Calculated properties

According to ωB97M-V/SMD//B3LYP-D4, aqueous-phase scission of the hafnium–oxygen bond in Hf(OH)F2-OHf(OH)3 (a molecular model for HfO2) by the F⁻ ion (3 added explicit waters, c(etchant) = 1 mol/L, via initial addition of the new group to the metal) (remark: this method missed its lab check; the change with temperature is unreliable; the metal has fewer neighbors than in many solids, so may react far more easily than its film; the metal may hold too few waters; ωB97M-V's barriers on metals are below measured ones; forms with a further bridge, which can be much lower, were left out) has a Gibbs energy of activation at 80 °C taken as the largest increase from the reactants or any preceding minimum of 72.4 kJ/mol and a log10 of the Eyring rate constant per bond (s⁻¹) at 80 °C and 1 M etchant of 2.2.